Task: estimate the HSE result for a substitutional Sn impurity at the Ga site (Sn_Ga) in PtPdAgGa [No. 99] (1 in 8).
Answer: density of states within about 0.4 eV of the Fermi level 0.214 states/eV per atom

Task: estimate the GGA-PBEsol result for neutral antisite W on the Mn sublattice (W_Mn) in WMn₂ [No. 227] (24-atom cell).
Answer: density of states within about 0.4 eV of the Fermi level 1.237 states/eV per atom

Q: What does DFT-LDA give for an isolated sheet of SbTeCl (remark: doubtful)?
A: The ionization energy is 5.8 eV.

Task: estimate the HSE result for a substitutional Sn impurity at the Ga site (Sn_Ga) in ordered Sc₃In₀.₅Ga₀.₅ [No. 123] (1 in 4).
Answer: density of states within about 0.4 eV of the Fermi level 1.185 states/eV per atom

Task: estimate the GGA-PBEsol result for a neutral S-site vacancy (V_S) in PbSn₂SSe₂ [No. 139] (30-atom cell, from the pure elements).
Answer: formation energy 2.2 eV

Q: What does DFT-LDA give for a (110) slab of MgYPd₂ [No. 123] (9.5 Å film)?
A: The density of states within about 0.2 eV of the Fermi level is 0.432 states/eV per atom.

Task: estimate the HSE result for neutral antisite S on the Se sublattice (S_Se) in Zn₃S₂Se [No. 119] (30-atom cell).
Answer: mean outward shift of the defect site's first shell of neighbours -0.085 Å and largest shift of a host atom 0.085 Å

Q: What does HSE03 give for TaRuCuPt3 [R3m]?
A: The theoretical band gap is 0.0 eV.

Q: What does HISS give for a (110) film of Fr3Bi (about 10 Å thick, with Li for the outermost Fr) (remark: doubtful)?
A: The density of states within about 0.2 eV of the Fermi level is 0.484 states/eV per atom.

Q: What does HSE give for a substitutional Sr impurity at the Ca site (Sr_Ca) in Ca₂LaIn₉ [No. 123] (1 in 4)?
A: The density of states within about 0.4 eV of the Fermi level is 0.435 states/eV per atom.

Task: estimate the r²SCAN result for a neutral Co-on-Ag antisite in CoAgCu6 [P4/mmm] (32-atom cell).
Answer: mean outward shift of the defect site's first shell of neighbours -0.058 Å and largest shift of a host atom 0.068 Å

Task: estimate the GGA-PBEsol result for InGa2AlP3N [Cm].
Answer: volume 19 Å³/atom

Q: What does GGA-PBEsol give for the (11-20) surface of Zr3MoAl2N2 [P3m1] (4.8 Å film)?
A: The work function is 3.4 eV.

Task: estimate the GGA-PBEsol result for a (001) slab of A15 molybdenum (10.6 Å film).
Answer: work function 4.2 eV
Experimentally, Mo (Im-3m) has a work function of 4.4 eV (single crystal, (001) face).

Q: What does r²SCAN give for a (001) slab of Y₂HfN₃ [No. 139] (14.1 Å film)?
A: The mean distance to the nearest neighbour is 2.257 Å, the distance between the film's outermost nuclei is 11.74 Å and the shortest distance between two atoms is 2.194 Å.

Q: What does r²SCAN give for a (112̄0) slab of Ba₂Pt₂Al [No. 166] (8.7 Å film)?
A: The density of states within about 0.2 eV of the Fermi level is 0.703 states/eV per atom.

Q: What does BLYP give for a substitutional In impurity at the Al site (In_Al) (next to 2 P and 2 Sb) in ordered Ga₀.₇₅Al₀.₂₅P₀.₈₇₅Sb₀.₁₂₅ [No. 1] (1 in 4)?
A: The theoretical widest gap near the Fermi level is 0.593 eV and the theoretical gap between filled and empty levels is 0.593 eV.

Task: estimate the r²SCAN result for a (010) slab of tungsten diarsenide [No. 36] (11.7 Å film).
Answer: theoretical band gap 0.0 eV

Q: What does r²SCAN give for a substitutional Zn impurity at the Ga site (Zn_Ga) (7-fold site) in Ca₃Ni₃Ga₈ [No. 2] (1 in 16)?
A: The lattice constant a is 4.299 Å, the lattice constant b is 7.992 Å, the lattice constant c is 8.125 Å, the mean distance from the doped site to its nearest neighbour is 2.504 Å and the change in volume per atom is -0.143 %.

Q: What does HISS give for the (100) surface of Co2AgCu [I4/mmm] (5.3 Å film) (remark: doubtful: the cells may be in different spin or electronic states, so their differences needn't come from the stated change)?
A: The largest spin moment on one atom is 2.375 μB.

Task: estimate the vdW-DF3-opt1 result for a (111) slab of selenium [No. 221] (9.7 Å film) (remark: doubtful).
Answer: work function 6.0 eV
Experiment gives Se (phase not stated) a work function of 5.9 eV (clean surface in vacuum).

Task: estimate the GGA-PBEsol result for Zr₆Sn₂O [No. 128].
Answer: density of states within about 0.4 eV of the Fermi level 0.705 states/eV per atom

Q: What does r2SCAN+D3(BJ)-ATM give for a (100) slab of ordered In₀.₅Ga₀.₅As [No. 115] (6.2 Å film)?
A: The surface energy is 0.8 J/m2.

Q: What does AM05 give for Au substituting for Sn in PbSnS2 [P-1] (1 in 8) (remark: doubtful: the cells may differ in a second way, such as a distortion that only some of them made, so their differences needn't come from the stated change)?
A: The theoretical widest gap near the Fermi level is 0.463 eV.
When undoped PbSnS2 (Pnma) is measured, the optical gap is 1.05 eV.

Task: estimate the AM05 result for YMoO₄ [No. 141].
Answer: density of states within about 0.4 eV of the Fermi level 0.547 states/eV per atom, spin polarisation near the Fermi level 54.61 % and largest spin moment on one atom 0.640 μB

Task: estimate the HSEsol result for the (10-10) surface of MgPdGa [P-62m] (21.3 Å film).
Answer: density of states within about 0.2 eV of the Fermi level 0.280 states/eV per atom

Task: estimate the r2SCAN+D3(BJ) result for a neutral In-site vacancy (V_In) (site 1 of 2) in ordered In₀.₅Ga₀.₅N [No. 9] (32-atom cell).
Answer: net spin moment of the cell 3 μB and largest spin moment on one atom 0.663 μB

Task: estimate the r²SCAN result for LiTaCoAl [No. 216].
Answer: longitudinal speed of sound in a polycrystal 5.973 km/s, transverse speed of sound in a polycrystal 3.573 km/s and elastic Debye temperature 502.7 K

Task: estimate the PBEsol+D3 result for Cs₂HgTe₂ [No. 72].
Answer: mean electron effective mass 0.23 m_e

Task: estimate the HSE result for Ta₄Cr₃WN₄ [No. 107].
Answer: bulk modulus 336 GPa

Q: What does HSE give for a neutral N-site vacancy (V_N) in Al₃BN₂P₂ [No. 115] (64-atom cell, from the pure elements) (remark: doubtful: it includes the strain energy of another functional's geometry)?
A: The formation energy is 5.2 eV.

Task: estimate the r²SCAN result for a substitutional Pd impurity at the Pt site (Pd_Pt) (next to 12 Pt) in RhPt₄ [No. 166] (1 in 28).
Answer: substitution energy -0.1 eV